First-principles data

Q: What does DFT (PBEsol) give for tetragonal YZr<sub>4</sub>Mn<sub>5</sub> [P4/mmm]?
A: The density of electronic states g(E) within roughly 0.2 eV on either side of the Fermi level is 1.225 states/eV per atom, the spin polarization P close to the Fermi level is -64.60 % and the largest local spin magnetic moment μ<sub>spin</sub> is 1.642 Bohr magnetons.

Q: What does r2SCAN+D3(BJ) give for monoclinic Bi<sub>6</sub>S<sub>2</sub>Te<sub>7</sub> [C2/m] (-4.5% biaxial strain in the (100) plane)?
A: The volume per atom is 33.5 Å³ per atom.

Q: What does DFT (PBEsol) give for ordered K0.5Rb2.5AuBr2 [C2/m] (remark: doubtful)?
A: The m<sub>e</sub>* is 0.77 m_e.

Q: What does DFT-LDA give for tetragonal Fe<sub>9</sub>Co<sub>2</sub>Pd [P4/mmm]?
A: The bulk modulus B is 227 GPa.

Q: What does hybrid DFT (HSE06) give for V2Ta4C3N3 [P3m1] (on the lattice of V2W4C3N3)?
A: The density of electronic states g(E) within roughly 0.4 eV on either side of the Fermi level is 0.420 states/eV per atom.

Task: estimate the revTPSS result for orthorhombic SiI<sub>3</sub>At [Pmn2<sub>1</sub>] (at 4 GPa).
Answer: hole effective mass (harmonic mean over directions) 0.670 m_e

Task: estimate the DFT (r2SCAN) result for Ga2InPAs2 [P3m1] (+3% biaxial strain in the (0001) plane, other dimensions held).
Answer: elastic strain energy 20.77 meV/atom and average in-plane stress (tensile positive) 4.456 GPa

Task: estimate the MS0 result for monoclinic C<sub>4</sub>H<sub>10</sub>F<sub>4</sub>GeS<sub>2</sub> [P2<sub>1</sub>/c] (at 6 GPa).
Answer: m<sub>e</sub>* 1.84 m_e